## bare Ru(0001) versus amorphous SiO2 with 4.1 OH per nm², initial uptake of tricarbonyl(2,3-dimethylbutadiene)ruthenium after the inhibitor acetic acid (100 Pa; a full layer wherever it stays), precursor at 10 Pa
transition-state theory on optB88-vdW//r²SCAN+rVV10 (no better than guessing on published processes) results
remark: r2SCAN+rVV10 missed its lab check on sticking probabilities; first steps on ideal surfaces, not a film's selectivity; one patch of a glass that a learned potential made; the slab has a lower form; this approach missed its lab check on selectivity; uptake on Ru(0001) is rough; uptake on SiO2 may be too high
log10 of the uptake rate on Ru(0001) over that on SiO2 (150 °C): -15.2